First-principles data

formula, symmetry, case, functional, remark, result
"tetragonal (P42/nmc) Hf0.5Zr0.5O2 with Y on 3.12% of the cation sites, Gd on 3.12% of the cation sites and compensating vacancies on 1.56% of the O sites", -, "stress-free, one quasi-random Hf15Zr15YGdO63 cell", r2SCAN+rVV10, -, Bader charge of Y (average) 2.26 e; Bader charge of Hf (average) 2.73 e; Bader charge of Zr (average) 2.70 e; Bader charge of Gd (average) 2.22 e; Bader charge of O (average) -1.36 e
gas-phase dissociative ionization e⁻ + Co(tmeda) → Co + tmeda⁺ + 2 e⁻, -, tmeda: tetramethylethylenediamine, PBE0-D3(BJ)//ωB97X-D3(BJ), not checked against measurements; a ground state's spin is unsure, thermochemical onset at 0 K 7.77 eV
Al(CH3)Cl* → AlCl* + CH3* on Mo(111), -, -, harmonic transition-state theory on rev-vdW-DF2, this method missed its lab check on barriers, base-10 logarithm of the forward reaction rate constant in s⁻¹ at 200 °C 9.1; base-10 logarithm of the forward reaction rate constant in s⁻¹ at 300 °C 9.9; base-10 logarithm of the forward reaction rate constant in s⁻¹ at 400 °C 10.5; log10 of the backward rate constant in site⁻¹ s⁻¹ at 300 °C and unit coverages 9.3
first transition state in the aqueous cleavage of the Si-O bond of Si(OSi(OH)3)(OH)2-OSi(OH)3 (a cluster model of SiO2) by HF2⁻, -, "3 further explicit waters, etchant at 1 mol/L, associative path; at this point: Si-F forms and H transfer", ωB97M-V/SMD//B3LYP-D4, -, Wiberg index of the scissile Si–O bond to the leaving group 0.68; IAO net charge q(Si) of the central atom 1.91 e; q_IAO(leaving O) -1.02 e; Si-F Wiberg bond order (forming bond) 0.28
amorphous InGaZnO4, -, "O atom (bonded to 2 In, 1 Ga and 1 Zn; 3.68 Å from the defect) at an O vacancy (charge +2; the missing O was bonded to 1 Ga and 3 Zn; nearest metals Zn at 2.1 Å, Zn at 2.1 Å, Ga at 2.1 Å, Zn at 2.3 Å and Ga at 3.1 Å)", LAK on r2SCAN geometries, such values missed their lab check; a learned potential made the glass, ¹⁷O NMR quadrupolar coupling parameter C_Q -3.08 MHz
Sn_4 on α-cristobalite SiO2(101) with 4.9 F/nm², -, "lowest-energy structure found, unreacted with the surface", DFT (PBEsol), the same calculation in r2SCAN+rVV10 missed its lab check; the program warned about an electronic state, average energy per atom needed to remove all atoms of the cluster from the surface to vacuum as free atoms 2.53 eV
pair of neutral Fe atoms in vacuum, -, in the lowest electronic state located, scalar-relativistic r2SCAN, -, energy difference ΔE between the second-lowest and lowest electronic configurations found at a separation of 0.8 Å 0.25 eV; energy difference ΔE between the second-lowest and lowest electronic configurations found at a separation of 0.9 Å 0.05 eV; energy difference ΔE between the second-lowest and lowest electronic configurations found at a separation of 1 Å 0.07 eV; energy difference ΔE between the second-lowest and lowest electronic configurations found at a separation of 1.1 Å 0.31 eV; energy difference ΔE between the second-lowest and lowest electronic configurations found at a separation of 1.2 Å 0.08 eV; energy difference ΔE between the second-lowest and lowest electronic configurations found at a separation of 1.3 Å 0.06 eV
perovskite-type CaTiO3 in which hafnium replaces 6 of the titanium atoms in 8 formula units, -, "single SQS, zero stress, space group P1, pseudocubic axes with a ≤ b ≤ c", DFT (PBEsol), not checked against measurements, unit cell parameter a 3.923 angstrom; lattice constant b 3.932 angstrom; lattice parameter c 3.959 angstrom; formula unit volume V_fu 61.05 Å^3; mean metal–anion–metal bridging angle between octahedra 147.2 deg; maximum deviation from 90° of the angles between lattice vectors 1.8 deg
Ru, P6_3/mmc, Co on a lattice site (CoRu), r2SCAN + defect scattering theory, it's magnetic in only some functionals, "orientationally averaged specific residual resistivity (dilute limit) 2.04 μΩ cm per at.%; residual resistivity increase per at.% of defects along [100], dilute limit 2.21 μΩ cm per at.%; Δρ_0,c per at.% in the dilute limit 1.71 μΩ cm per at.%"
one Mn atom on free-standing monolayer 1H-NbS2 with one S vacancy in the upper face, -, -, r2SCAN+rVV10 on rev-vdW-DF2 geometries, "this method missed its lab check; noisy, as this method makes the sheet falsely magnetic", E_sheet + E_free atom − E_sheet+atom at the most stable site 3.45 eV; transition-state energy for penetration relative to the free atom -0.77 eV; energy of the lowest-energy site referenced to the adatom on the pristine sheet 0.27 eV; E_TS for penetration vs. adatom on the pristine sheet 2.94 eV
wurtzite GaN, -, "Cr replacing Ga (CrGa), charge state +1, 2 unpaired electrons, free-carrier scattering neglected, defect concentration 1 × 10²⁰ cm⁻³", HSE06 (partly with r2SCAN force constants) + T-matrix and Boltzmann transport, "the same calculation in r2SCAN missed its lab check on dopants that give free carriers; leaves out scattering by the defect's spin or reorientation; the change in the bonds probably reaches beyond the atoms calculated; from a small supercell, whose images affect the defect strongly", average mass-only phonon-defect scattering rate at 1 THz 0.0028 ns⁻¹; average mass-only phonon-defect scattering rate at 1.5 THz 0.014 ns⁻¹; average mass-only phonon-defect scattering rate at 2 THz 0.046 ns⁻¹; average mass-only phonon-defect scattering rate at 3 THz 0.26 ns⁻¹; average mass-only phonon-defect scattering rate at 4 THz 1.2 ns⁻¹; average mass-only phonon-defect scattering rate at 6 THz 9.6 ns⁻¹
tetragonal MoSi2, -, Nb replacing Mo (NbMo), DFT (PBEsol), not checked against measurements, ΔE_f at a hydrostatic volume change ΔV/V_0 = -1.5% 64 meV; ΔE_f at a hydrostatic volume change ΔV/V_0 = +1.5% -62 meV; change in defect formation energy at -2% biaxial strain in the (001) plane 69 meV; change in defect formation energy at +2% biaxial strain in the (001) plane -56 meV; ΔE_f at -1% strain under uniaxial stress along [100] 8 meV; ΔE_f at +1% strain under uniaxial stress along [100] -14 meV
phosphosilicate glass (PSG) with P:Si = 1:8 (Si32P4O74 model), -, "reaction Si-O + HF → Si-F + H-O of one molecule with one Si-O bond, TS structure for a 1.6 Å scissile bond chosen as representative, where the attacked silicon has 4 O ligands and the leaving oxygen binds 2 Si at 156° to the bond", r2SCAN+rVV10, the glass is a bond-switching model, imaginary frequency (rest of the glass fixed) 147 cm-1; Si(attacked)–O(leaving) distance 1.78 angstrom; distance between the attacked Si and the F of the molecule 1.89 angstrom; interatomic distance between the reacting molecule's F and the migrating H 1.40 angstrom; distance of the transferred hydrogen atom from the leaving oxygen atom 1.06 angstrom
OH-terminated amorphous HfO2 (6.7 OH nm⁻²), -, "reaction HfCl4 → HfCl3* + Cl* at a full inhibitor layer of hexanethiol (bound by HexSH + OH* → C6H13S* + H2O; 4.2 per nm²), less one molecule per cell,, A = 1.19 nm² per cell", optB88-vdW//r2SCAN+rVV10, not checked against measurements; one patch of a glass that a learned potential made, "reaction energy before product desorption, relative to the separated reactants -1.00 eV"
single gas-phase pair of neutral Ne and Xe atoms, -, "most stable electronic state found, E = 0 for the dissociated atoms", scalar-relativistic Hartree-Fock, the same calculation in r2SCAN missed its lab check on noble gases' repulsion below 80 eV, interaction energy at a separation of 1.8 Å 6.949 eV; interaction energy at a separation of 2 Å 3.764 eV; interaction energy at a separation of 2.2 Å 1.991 eV; interaction energy at a separation of 2.4 Å 1.036 eV; interaction energy at a separation of 2.6 Å 0.533 eV; interaction energy at a separation of 2.8 Å 0.271 eV
interstitial molecular N2 in amorphous indium zinc oxide (In:Zn = 1:2), -, "located by a void, where at net charge 0 it sits as N2 in molecular form, one N free of metal bonds and the other forming a 2.29 Å Zn–N bond, electron chemical potential at the CBM, referred to gaseous N2", r2SCAN meta-GGA, a learned potential made the glass; not checked against measurements; without dispersion; one site in one model, formation energy in charge state 0 2.23 eV
the gas-phase dissociative electron attachment e⁻ + TaBr → Ta + Br⁻, -, -, r2SCAN-D4//ωB97X-D3(BJ), not checked against measurements; a ground state's spin is unsure; an atom's spin-orbit lowering may be too small, thermochemical onset at 0 K 0.43 eV
bare Cu(111), -, "surface Cu atom (bonded to 9 Cu, and to Cl of the adsorbate; level with the adsorbate-free surface's top heavy atom; one of 4 alike) beside intact adsorbed MoCl5, coverage 1.14 per nm²", PBEsol ΔSCF on r2SCAN+rVV10 geometries, "its lab check passed, but had no case like this; may include a change of magnetic state", copper 2p3/2 electron binding energy below the Fermi level after calibration against a single experimental peak 932.60 eV; binding energy offset of the copper 2p3/2 photoemission peak from the substrate's own peak -0.22 eV
amorphous ternary oxide containing indium and gallium in a mole ratio of 1 to 1, -, "Ga atom (bonded to 4 O; 3.93 Å from the defect) at an O vacancy (charge +2; the missing O was bonded to 2 In and 1 Ga; nearest metals In at 2.2 Å, In at 2.2 Å, Ga at 2.3 Å, Ga at 3.5 Å and Ga at 3.5 Å)", r2SCAN meta-GGA, "such values missed their lab check; a learned potential made the glass; the sign means little, as η is near 1", gallium-71 quadrupolar coupling C_Q 6.2 MHz; η (EFG) 0.97
4H-SiC, P63mc, "Mn on C's site, 4H polytype, quasi-cubic (k) C site, charge +2, 3 unpaired electrons, Mn relaxed off the site, like an interstitial beside a vacancy, no free-carrier scattering, 1e20 defects/cm³, averaged over directions", PBEsol (partly with r2SCAN force constants) + T-matrix and Boltzmann transport, "the same calculation in r2SCAN missed its lab check on dopants that give free carriers; the defect's scattering is probably a little low; leaves out scattering by the defect's spin or reorientation; from a small supercell, whose images affect the defect strongly", lattice thermal conductivity at 300 K with a boundary scattering length of 20 nm 20.8 W/(m·K); lattice thermal conductivity at 300 K with a boundary scattering length of 100 nm 37.9 W/(m·K); lattice thermal conductivity at 300 K with a boundary scattering length of 1000 nm 59.2 W/(m·K)
gaseous YI2⁻, -, "singlet, anion of: yttrium diiodide", ωB97X-D3(BJ), -, r(Y-I) (center to ligand) 2.810 angstrom; I-Y-I bond angle 180 deg
AlCl3 adsorbed on bare zinc-blende ZnS(110), -, "not dissociated, surface concentration 0.82E14 cm-2", RPBE-D3//r2SCAN+rVV10, the same calculation in r2SCAN+rVV10 missed its lab check, energy of adsorption from half an isolated Al2Cl6 molecule -1.17 eV
F-terminated Si(111) with one F per top-layer Si atom, -, "etch step F(g) → F (on the site's own Si), with none of the surface's bonds parted (the first reaction of F• near the Si-Si back bond of (*Si)3SiF), surface area of 1.15 nm² per cell", rev-vdW-DF2//r2SCAN+rVV10, not checked against measurements; its electronic state is in doubt, energy of the product relative to the separated reactants -3.76 eV
beta-Si3N4, P63/m, "Ge on Si's site next to O on N's site, charge -1, on the N site with 3 Si at 1.73 Å, atom: Si with 1 O at 1.63 Å and 3 N at 1.73 to 1.74 Å, 1.6 Å from the defect", r2SCAN ΔSCF, such values missed their lab check; the frozen core may make Si's shifts 10 to 20% too large, "change in silicon 2p binding energy from its perfect-crystal value -0.10 eV; Si 2p BE shift due to initial-state effects, relative to the perfect lattice -0.22 eV; ΔE_B(Si 2p) due to final-state effects (vs. the pristine host) 0.12 eV"